Computed values

solid W(C6H5O)6 (C6H5O has SMILES [O-]c1ccccc1), molecular crystal, space group P21/c, 4 formula units per primitive cell / rev-vdW-DF2 / mean W-O bond length: 1.924 Å / shortest intermolecular O-H contact: 2.31 Å / shortest intermolecular C-H contact: 2.63 Å / shortest intermolecular C-C contact: 3.22 Å / shortest intermolecular W-C contact: 4.40 Å